Calculated properties

trigonal TiTaSi3C5 in P3m1 / DFT (r2SCAN) / DOS within ~0.2 eV of EF: 0.383 states/eV per atom
tetragonal Sc2Zr2Ag in I4/mmm / rev-vdW-DF2 / DOS within ~0.2 eV of EF: 1.217 states/eV per atom
Zr4NiRu in I422 / DFT-PBEsol / DOS within ~0.2 eV of EF: 1.354 states/eV per atom / VRH shear modulus G: 18.73 GPa / Hill Young's modulus EH: 53.57 GPa / c11: 176.3 GPa / c12: 154.5 GPa / c13: 90.46 GPa
trigonal NbWS3Se in P3m1 / rVV10 / DOS within ~0.2 eV of EF: 0.496 states/eV per atom / VRH shear modulus G: 28.73 GPa / Hill Young's modulus EH: 73.30 GPa / c11: 180.3 GPa / c12: 54.42 GPa / c13: 12.25 GPa
tetragonal HfIrCu2 in P4/mmm, lattice parameters set to HfIrRh2 values / DFT-PBEsol / DOS within ~0.2 eV of EF: 0.714 states/eV per atom / average Fermi velocity: 3.542 10⁵ m/s / ħω_p (directional average): 4.649 eV / Drude ħω_p (ab-plane component): 5.191 eV / free-carrier plasma energy in the c direction: 3.311 eV / bulk resistivity × MFP, directional mean: 10.15 10⁻¹⁶ Ω m²
tetragonal MoIr in P4/mmm / SCAN / DOS within ~0.2 eV of EF: 0.466 states/eV per atom / average Fermi velocity: 7.626 10⁵ m/s
3R-tantalum disulphide, -3% strain along [0001], no Poisson relaxation / rVV10 / DOS within ~0.2 eV of EF: 0.825 states/eV per atom / average Fermi velocity: 2.507 10⁵ m/s / strain energy: 3.618 meV per atom / uniaxial stress σ (positive in tension): -2.092 GPa
trigonal Ge3C in P3m1, -0.8% (10-10) biaxial strain / TASK / DOS within ~0.2 eV of EF: 0.097 states/eV per atom
hexagonal YCu3Al2 in P6/mmm / DFT (r2SCAN) / DOS within ~0.2 eV of EF: 0.417 states/eV per atom / ħω_p (directional average): 5.429 eV / Drude ħω_p (ab-plane component): 5.199 eV / free-carrier plasma energy in the c direction: 5.862 eV / bulk resistivity × MFP, directional mean: 11.18 10⁻¹⁶ Ω m² / ab-plane ρ × λ: 11.43 10⁻¹⁶ Ω m²
orthorhombic Hf3BN2 in Immm / r²SCAN+SOC / DOS within ~0.2 eV of EF: 0.206 states/eV per atom
hexagonal MgLuZn in P-62m / HISS (remark: doubtful: it relaxed to a cell whose proportions differ from the given one's by over 8%) / DOS within ~0.2 eV of EF: 0.441 states/eV per atom
trigonal ordered Sn0.5Ge1.5C in P3m1, -0.8% (0001) biaxial strain / DFT (r2SCAN) / DOS within ~0.2 eV of EF: 0.124 states/eV per atom / strain energy: 1.610 meV per atom / average of the two in-plane principal stresses (tension taken as positive): -1.899 GPa